zirconium silicon telluride, ultrathin sheet, uniaxial strain of +3% parallel to the shortest primitive vector by r²SCAN => lowest Γ-point phonon frequency excluding acoustic modes (imaginary reported as negative) 63.09 cm^-1